Computed values

HSE06 predicts that HgXe3 (P63/mmc) has a calculated E_g^dir of 5.05 eV.
HSE06 predicts that Cs2TeSeS (#8) has a calculated E_g^dir of 1.79 eV.
HSE06+D3 gives Ba2OSe (P4/nmm) a calculated E_g^dir of 2.98 eV, a mass density of 5.48 g/cc and an energy relative to competing phases of 38 meV atom⁻¹.
HSE06 gives Tl3AgI4 (#217) a calculated E_g^dir of 2.37 eV.
HSE06 gives Mn3Ge2Te5 (#164) a calculated E_g^dir of 1.16 eV.
HSE06 predicts that BaBeAlI7 (#1) has a calculated E_g^dir of 4.01 eV and a calculated energy gap including spin-orbit interaction of 3.84 eV.
HSE06 gives LiMoSbO6 (#60) a calculated E_g^dir of 3.09 eV.
HSE06 predicts that CuSiPS (#160) has a calculated E_g^dir of 1.76 eV.